First-principles data

We ran LDA on Al3Au4 (I4/mmm) ([110]–[001] shear strain: +5.4%) and found that its near-Fermi-level density of states (DOS, window half-width ≈ 0.2 eV) is 0.167 states/eV per atom.

When Co2YP2 (I4/mmm) ((100)-plane biaxial strain: -0.8%) is calculated with AM05, the near-Fermi-level density of states (DOS, window half-width ≈ 0.2 eV) is 0.539 states/eV per atom, the spin polarization near the Fermi level is -15.96 % and the maximum spin magnetic moment on a single atom is 0.588 μ_B.